DFT results

rev-vdW-DF2//r2SCAN+rVV10 predicts that the etch step (*O)SiF3 + H2O(g) → *OH + SiF3(OH)(g) (H2O breaking the last Si-O back bond; once the site has reacted with 1 HF) on (0001) face of alpha-quartz SiO2 bearing 9.7 fluorine atoms per square nanometer (1.44 nm² surface cell) (remark: not checked against measurements) has an energy change on adsorption of the intact reactant (negative if bound) of -0.28 eV, an E(separated products) − E(separated reactants) of 0.14 eV, an energy change on forming the adsorbed products from the separated reactants of -0.34 eV and an energy required to desorb the volatile reaction product of 0.47 eV.